SnTiBa2O6 in No. 123 by rigid-ion Morse (force field) → V/N 13.4 Å^3/atom